Computed values

crystal  theory  result
O/Co(0001) (ε = +2%)  the mean of r2SCAN and BEEF-vdW  energy of adsorption of oxygen at 1/4 ML surface coverage -2.68 eV; incremental adsorption energy of O from 1/4 to 1/2 ML coverage -1.86 eV; differential E<sub>ad</sub> of O (θ from 1/2 to 1 ML) -1.03 eV; ω<sub>⊥</sub> of adsorbed O at θ = 1/4 ML 478 1/cm; energy to exchange the top two layers with adsorbed oxygen 0.00 eV atom⁻¹
O on Ni–Co–Ni(111) under +1.5% strain  the mean of r2SCAN and BEEF-vdW  energy of adsorption of oxygen at 1/4 ML surface coverage -2.21 eV; incremental adsorption energy of O from 1/4 to 1/2 ML coverage -1.34 eV; differential E<sub>ad</sub> of O (θ from 1/2 to 1 ML) 0.09 eV; adsorption-induced work-function shift ΔΦ at θ = 1/4 ML 0.97 eV; ω<sub>⊥</sub> of adsorbed O at θ = 1/4 ML 480 1/cm; energy to exchange the top two layers with adsorbed oxygen -0.056 eV atom⁻¹
O/Nb(110) (ε = +0.5%)  the mean of r2SCAN and BEEF-vdW  energy of adsorption of oxygen at 1/4 ML surface coverage -4.82 eV; ω<sub>⊥</sub> of adsorbed O at θ = 1/4 ML 467 1/cm; energy to exchange the top two layers with adsorbed oxygen 0.00 eV atom⁻¹
O/Ti(0001) (ε = -2%)  the mean of r2SCAN and BEEF-vdW  energy of adsorption of oxygen at 1/4 ML surface coverage -6.03 eV; incremental adsorption energy of O from 1/4 to 1/2 ML coverage -5.63 eV; differential E<sub>ad</sub> of O (θ from 1/2 to 1 ML) -4.79 eV; energy to exchange the top two layers with adsorbed oxygen 0.00 eV atom⁻¹